Computed values

compound; case; method; remark; thermochemical threshold at 0 K [eV]
electron-impact ion-pair formation from gas-phase CH3CF=CH2 giving CH2CFCH2⁺ and H⁻; parent molecule: 2-fluoropropene; r2SCAN-D4//ωB97X-D3(BJ); not checked against measurements; 11.55
the gas-phase dissociative ionization e⁻ + GaMe2(GeH3) → GaMe(GeH3)⁺ + CH3 + 2 e⁻; -; r2SCAN-D4//ωB97X-D3(BJ); not checked against measurements; 9.06
gas-phase dissociative ionization e⁻ + CH3CO → CH2=C=O⁺ + H + 2 e⁻; parent molecule: acetyl radical; ωB97M-V//ωB97X-D3(BJ); not checked against measurements; 11.30
gas-phase electron-impact dissociative ionization Ir(allyl) + e⁻ → allyl⁺ + Ir + 2e⁻; -; CCSD(T)//ωB97X-D3(BJ); "not checked against measurements; some of this molecule's thresholds have a large triples correction; includes a large, rough spin-orbit shift"; 11.36
the gas-phase ion-pair formation e⁻ + CrOBr → CrO⁺ + Br⁻ + e⁻; -; B2GP-PLYP-D3(BJ)//ωB97X-D3(BJ); "not checked against measurements; spin-contaminated"; 8.81
gas-phase dissociative ionization e⁻ + Cu(nacnac)(CO) → Cu(CO) + nacnac⁺ (rearranged) + 2 e⁻; nacnac: N,N'-dimethyl-2,4-pentanediiminato; ωB97M-V//ωB97X-D3(BJ); not checked against measurements; 8.79
gas-phase dissociative electron attachment e⁻ + HfEt(NMe2)2 → HfEt(NMe2)⁻ + NMe2; -; ωB97M-V//ωB97X-D3(BJ); not checked against measurements; 3.65
gas-phase dissociative electron attachment e⁻ + Ir(allyl)(CO)3 → Ir(CO)3⁻ + allyl; -; PBE0-D3(BJ)//ωB97X-D3(BJ); not checked against measurements; 0.20
gas-phase dissociative electron attachment e⁻ + InMe2(SiH3) → InMe2 + SiH3⁻; -; PBE0-D3(BJ)//ωB97X-D3(BJ); not checked against measurements; 1.28
gas-phase dissociative ionization e⁻ + Ru(OMe) → Ru⁺ + OCH3 + 2 e⁻; -; PBE0-D3(BJ)//ωB97X-D3(BJ); "not checked against measurements; an atom's spin-orbit lowering may be too small"; 9.94
polar dissociation of an isolated GeHF3 molecule to GeHF2⁺ and F⁻ by electron impact; -; CCSD(T)//ωB97X-D3(BJ); not checked against measurements; 11.17
electron-attachment-induced cleavage of vapor-phase CCl3I into neutral CCl2I and the atomic chlorine anion; -; PBE0-D3(BJ)//ωB97X-D3(BJ); not checked against measurements; -0.77
H-atom loss on electron ionization of gaseous CHF2CHF2 (products: CHF2CF2⁺ + H + 2 e⁻); parent molecule: 1,1,2,2-tetrafluoroethane; r2SCAN-D4//ωB97X-D3(BJ); -; 13.11
the gas-phase dissociative electron attachment e⁻ + Zr(NH2)4 → Zr(NH2)3 + NH2⁻; -; CCSD(T)//ωB97X-D3(BJ); not checked against measurements; 3.53
gas-phase ion-pair formation e⁻ + chd → C6H7⁺ (SMILES [CH]1C=CC=CC1) + H⁻ + e⁻; parent molecule: 1,3-cyclohexadiene; PBE0-D3(BJ)//ωB97X-D3(BJ); not checked against measurements; 9.13
dissociative attachment process e + TiHCl3 → Cl + TiHCl2⁻ in the gas phase; -; PBE0-D3(BJ)//ωB97X-D3(BJ); not checked against measurements; 2.31
DEA reaction of an isolated Rh(NO) molecule yielding Rh⁻ and neutral NO; -; ωB97M-V//ωB97X-D3(BJ); "not checked against measurements; unsure, as CCSD(T) disagrees; an atom's spin-orbit lowering may be too small"; 1.25
the gas-phase dissociative ionization e⁻ + W(NO) → W + NO⁺ + 2 e⁻; -; CCSD(T)//ωB97X-D3(BJ); "not checked against measurements; some of this molecule's thresholds have a large triples correction; a ground state's spin is unsure"; 12.12
Br-atom loss on electron ionization of gaseous TiClBr2 (products: TiClBr⁺ + Br + 2 e⁻); -; CCSD(T)//ωB97X-D3(BJ); not checked against measurements; 11.89
electron-attachment-induced cleavage of vapor-phase SiClBr into neutral SiBr and the atomic chlorine anion; -; PBE0-D3(BJ)//ωB97X-D3(BJ); not checked against measurements; 0.83
polar dissociation of an isolated OsF3 molecule to OsF2⁺ and F⁻ by electron impact; -; B2GP-PLYP-D3(BJ)//ωB97X-D3(BJ); not checked against measurements; 10.32
gas-phase dissociative ionization e⁻ + Hf(NMe2)3(OMe) → Hf(NMe2)3 + OCH3⁺ (rearranged) + 2 e⁻; -; PBE0-D3(BJ)//ωB97X-D3(BJ); not checked against measurements; 12.41
gas-phase ion-pair formation e⁻ + Mo(PMe3) → Mo⁻ + PMe3⁺ + e⁻; -; r2SCAN-D4//ωB97X-D3(BJ); "not checked against measurements; a ground state's spin is unsure"; 7.64
gas-phase dissociative electron attachment e⁻ + HfBr(NMe2) → Hf(NMe2) + Br⁻; -; r2SCAN-D4//ωB97X-D3(BJ); "not checked against measurements; the spin-orbit correction may lower a closed shell slightly too much"; 1.34
gas-phase ion-pair formation e⁻ + C2HF3 → CHF=CF⁺ + F⁻ + e⁻; parent molecule: trifluoroethylene; B2GP-PLYP-D3(BJ)//ωB97X-D3(BJ); "not checked against measurements; a ground state's spin is unsure"; 11.84
electron-attachment-induced cleavage of vapor-phase TiHCl3 into neutral TiHCl2 and the atomic chlorine anion; -; r2SCAN-D4//ωB97X-D3(BJ); not checked against measurements; 0.89
gas-phase dissociative electron attachment e⁻ + CH2OMe → HCHO + CH3⁻; parent molecule: methoxymethyl radical; r2SCAN-D4//ωB97X-D3(BJ); not checked against measurements; 0.53
gas-phase DEA channel CH3CF2CH3 + e⁻ → CH3CF2 + CH3⁻; parent molecule: 2,2-difluoropropane; B2GP-PLYP-D3(BJ)//ωB97X-D3(BJ); not checked against measurements; 4.00
gas-phase dissociative electron attachment e⁻ + BH2Me → BH2 + CH3⁻; -; B2GP-PLYP-D3(BJ)//ωB97X-D3(BJ); not checked against measurements; 4.44
gas-phase dissociative electron attachment e⁻ + SeMe2 → SeMe⁻ + CH3; -; PBE0-D3(BJ)//ωB97X-D3(BJ); not checked against measurements; 0.96
gas-phase ion-pair formation e⁻ + CH2(SiMe3)2 → CH2SiMe3⁻ + SiMe3⁺ + e⁻; parent molecule: bis(trimethylsilyl)methane; CCSD(T)//ωB97X-D3(BJ); not checked against measurements; 9.30
dissociative attachment process e + SnOI → O + SnI⁻ in the gas phase; -; ωB97M-V//ωB97X-D3(BJ); not checked against measurements; 1.86